The recoil ejection of O from the surface of bare α-Al2O3(0001) (kick 50° from the outward normal at a random open azimuth to the O atom, which has 3 O-Al bonds to the surface and lies 0.14 Å below the highest atom, 1.37 nm² cell at 0 K, one trajectory after a recoil of 15.08 eV) was studied in r2SCAN molecular dynamics, where its kinetic energy of the oxygen atom's motion normal to the surface at 52.49 fs into the trajectory equals 2.31 eV, its kinetic energy of the oxygen atom's motion normal to the surface at 61.26 fs into the trajectory equals 2.10 eV and its kinetic energy of the oxygen atom's motion normal to the surface at 71.9 fs into the trajectory equals 1.94 eV.